Simulation summary

| Crystal | Space group | System | Method | Remark | Surface energy per unit area [J/m²] |
|---|---|---|---|---|---|
| Ba2Sc2O5 | Pbam | (110) surface plane | r²SCAN | - | 0.83 |
| Pt4Ge3Sb2Te3 | P1 | (001) surface plane | r²SCAN+rVV10 | - | 1.07 |
| V(OH)F | R3m | (11-20) surface plane | r²SCAN+rVV10 | - | 1.30 |
| BiTeI | F-43m | (331) surface | r²SCAN+rVV10 | - | 0.27 |
| ZnSi3P2 | Cmc21 | (100) surface plane | r²SCAN | - | 0.80 |
| Zr3TiN4 | C2/m | (31-1) surface | r²SCAN | - | 1.52 |
| Ba2Re2O9 | Pnma | (210) surface | r²SCAN | - | 0.38 |
| TaWAs2 | P-6m2 | (20-21) surface plane | r²SCAN | - | 1.55 |
| TiSe5 | Fmm2 | (001) surface plane | r²SCAN+D4 | - | 0.12 |
| PbRe4O12 | Im-3m | (100) surface plane | r²SCAN | - | 1.13 |
| C15 LaMg2 | - | (331) surface plane | r²SCAN | - | 0.94 |
| TaBeB | P63/mmc | (10-12) surface | r²SCAN | - | 3.43 |
| Sr4PdH3O3 | I4mm | (114) surface plane | r²SCAN+rVV10 | - | 0.85 |
| ZnInAsTe | R3m | (01-18) surface | r²SCAN+rVV10 | - | 0.58 |
| Mn2Fe2PS3 | Amm2 | (001) surface plane | r²SCAN | - | 0.70 |
| InNb3Te2I6 | P3m1 | (11-20) surface | r²SCAN+rVV10 | - | 0.36 |
| Sc3Si5 | P-62m | (10-10) surface plane | r²SCAN | - | 1.04 |
| CaRh2O4 | Fd-3m | (100) surface | r²SCAN | may be polar | 1.45 |
| Sc3Os2IrGe2B | Amm2 | (011) surface | r²SCAN | - | 2.02 |
| Y4CoSc3W4O24 | P1 | (3-10) surface plane, ISPIN = 1 | r²SCAN+rVV10 | - | 1.27 |
| Y3O | R-3c | (11-20) surface plane | r²SCAN | - | 0.98 |
| Cu12Al4Ge3SiS20 | P1 | (101) surface plane | r²SCAN | may be polar | 0.57 |
| Pt3O4 | Pm-3n | (320) surface plane | r²SCAN | - | 1.65 |
| SrAg2Sn2 | I4/mmm | (103) surface plane | r²SCAN | - | 0.60 |